First-principles data

We ran LDA on NbTaSc2Ba4O12 (space group I4/mmm) and found that its energy of formation is -3.49 eV per atom.
When LiNaCs4Sb2Cl12 (space group I4/mmm) is calculated with PBEsol, the energy of formation is -1.60 eV per atom.
When a two-dimensional crystal of MoWTe4 is calculated with LAK (remark: doubtful: it includes the strain energy of another functional's geometry), the energy of formation is -0.08 eV per atom.
We ran BLYP on Sn2Sr3O7 (space group Cmcm) and found that its energy of formation is -2.47 eV per atom.
When TiHf3O8 (space group I-42m) is calculated with SevenNet-0 (machine-learned potential), the energy of formation is -3.43 eV per atom.
We ran PBE on Li4CaPbTa4O14 (space group Cmmm) (remark: doubtful: it includes the strain energy of another functional's geometry) and found that its energy of formation is -2.58 eV per atom.
When blue gold (In2Au) is calculated with PBE+D3(BJ) (remark: doubtful: it includes the strain energy of another functional's geometry), the energy of formation is -0.22 eV per atom. When it is measured, the formation enthalpy is -18 kcal/mol (298.15 K).
We ran LDA on In2Ag3 (space group R-3m) (remark: doubtful: it includes the strain energy of another functional's geometry) and found that its energy of formation is 0.05 eV per atom.
When a two-dimensional crystal of WTaSe4 (space group Pmmn) (1L) is calculated with PBE+D3(BJ), the energy of formation is -0.54 eV per atom.
We ran rSCAN on Pb2Si3Ge5 (space group Cm) (remark: doubtful: it includes the strain energy of another functional's geometry) and found that its energy of formation is 0.18 eV per atom.
We ran MACE-MPA-0 (machine-learned potential) on AlSc2GaO6 (space group R3) and found that its energy of formation is -3.09 eV per atom.
When NiPdGe2 (space group P21/m) is calculated with PET-OMat-S (machine-learned potential), the energy of formation is -0.35 eV per atom.
When Ag2ScNaAsP (space group P321) is calculated with PET-MAD-S 1.6 (machine-learned potential), the energy of formation is -0.64 eV per atom.
When C11b Pd2Hf is calculated with PET-OMat-S (machine-learned potential), the energy of formation is -0.83 eV per atom.
When wurtzite InAs is calculated with LDA, the energy of formation is -0.20 eV per atom. In the lab, InAs (zincblende, F-43m) shows a formation enthalpy of -57.7 kJ/mol, or -0.299 eV/atom (300 K).
When Nb2TaSr3O9 (space group P-3m1) is calculated with r2SCAN+rVV10, the energy of formation is -3.17 eV per atom.